DFT results

Hg3S3TeZn in Pm by TASK → effective mass of electrons 0.07 m0
C10H8P3O6V in C2 by rVV10 (remark: doubtful) → effective mass of electrons 3.52 m0
AlO6PSc2 in R3 by AM05 (remark: doubtful) → effective mass of electrons 3.12 m0
Al2In2Sb5Sc in R3m by PBEsol (remark: doubtful: the gap is so narrow that the bands may be inverted) → effective mass of electrons 3.87 m0
Rb3AgNa2Li2Te4 in Fmm2 by HSE06 → effective mass of electrons 0.28 m0
O3SnZr in Amm2, +1% equibiaxial strain in (010), other strain components zero by HSE06 → effective mass of electrons 0.37 m0
C26H8F4N4S2 in P2_1/c, pressure: 1.5 GPa by r2SCAN+D3(BJ) (remark: doubtful) → effective mass of electrons 1.50 m0
GePb4S2Se3 in R3m by r2SCAN → effective mass of electrons 0.18 m0
FLuO3Sr2 in P4/nmm by optPBE-vdW → effective mass of electrons 0.43 m0
BrClIn2O2 in Pmm2, in the Tl2O2ClBr lattice by rev-vdW-DF2 → effective mass of electrons 0.29 m0
SrPbSn2O6 in I-42m by WC → effective mass of electrons 0.41 m0
Bi4Lu2O9 in C2, in the La2Bi4O9 lattice by PBEsol (remark: doubtful) → effective mass of electrons 0.75 m0
S6Sn2Zr in P-31m by r2SCAN+rVV10 → effective mass of electrons 0.52 m0
In2GeF4 in I4/mmm by r2SCAN+rVV10 → effective mass of electrons 0.24 m0
GeMg2O4 in Fd-3m, pressure: 7.5 GPa by r2SCAN+D3(BJ) → effective mass of electrons 0.36 m0
Na2S2SbScSe2 in P2/m by LDA → effective mass of electrons 0.77 m0
Cd3S2Te2Zn in R3m by r2SCAN → effective mass of electrons 0.12 m0
BrClH2O2PbSr in P3m1, +0.8% uniaxial deformation along [11-20] by LDA → effective mass of electrons 0.44 m0
KCN in R3m, at 10 GPa by PBEsol → effective mass of electrons 0.70 m0
ZrGeO4 in Cm, on the lattice of TiGeO4 by r2SCAN (remark: doubtful: two programs disagree under PBEsol) → effective mass of electrons 0.64 m0
C18H4F4N4S4 in P-1, pressure: 2 GPa by HSE06+D3 (remark: doubtful) → effective mass of electrons 1.71 m0
Al5As2InNP3 in Pm by HSE06 → effective mass of electrons 0.22 m0
ClCs2F5NaSb in I4mm by r2SCAN → effective mass of electrons 3.19 m0
C4H10F4GeS2 in P21/c by MS0 (remark: doubtful) → effective mass of electrons 3.50 m0
CdO8S2Sr in R-3 by PBEsol → effective mass of electrons 0.57 m0
perovskite KZnF3 in Pm-3m, +2.4% biaxial strain in the (110) plane, other dimensions held by PBEsol → effective mass of electrons 0.43 m0
Ga2HgO2Se2 in P1 by r2SCAN → effective mass of electrons 0.17 m0
Pb4Se3SnTe2 in R-3m by r2SCAN (remark: doubtful) → effective mass of electrons 0.15 m0
AlGeLiO6Si in P2, +1% equibiaxial strain in (010), other strain components zero by LAK → effective mass of electrons 0.50 m0
MgO4Sc2 in Cmce by AM05 → effective mass of electrons 1.13 m0
Se3Sn4Te, free-standing 2D crystal, biaxial in-plane strain ε = +0.75% by GLLB-SC (remark: doubtful) → effective mass of electrons 0.18 m0
Br2HTl in I4/mcm, +1.5% shear, axes [110] and [001] by GLLB-SC → effective mass of electrons 0.36 m0